## cubic ordered GaSb₀.₁₂₅As₀.₈₇₅ (F-43m, No. 216), temp. 600 K
r²SCAN results
cutoff frequency for 50% of the phonon heat transport: 50 cm-1
cutoff frequency for 90% of the phonon heat transport: 114 cm-1